{"formula": "α-cristobalite SiO2(101) at a hydroxyl coverage of 4.9 nm⁻² (one OH per silanol Si)", "case": "reaction O-GeMe3* + H → O-GeMe2* + CH4 (ligand's removal by a hydrogen atom; following O-H* + GeMe4 → O-GeMe3* + CH4; the grafted Ge is bonded to one O of the surface), slab area 1.63 nm² per cell", "xc": "rev-vdW-DF2//r²SCAN+rVV10", "remark": "not checked against measurements", "E_ads before reaction (negative = bound) [eV]": -0.03, "overall reaction energy ΔE (isolated reactants → isolated products) [eV]": -1.28, "ΔE_rxn from separated reactants to products still adsorbed on the surface [eV]": -1.43, "energy required to desorb the gaseous product [eV]": 0.15}